Computed values

rVV10 predicts that a (111)-oriented Ba<sub>2</sub>OsH<sub>6</sub> surface in Fm-3m (4.6 Å film) has an electron affinity of 1.3 eV.

HSE06 predicts that the (100) surface of ZnTa2O6 in P42/mnm (4.7 Å film) has an electron affinity of 3.7 eV.

PBEsol gives the (11-20) surface of SrTiSb2 in R-3m (4.1 Å film) an electron affinity of 3.5 eV.

HSE06 gives the (100) facet of RbLi₂F₃ in Immm, #71 (slab thickness = 5.8 Å) an electron affinity of 0.8 eV.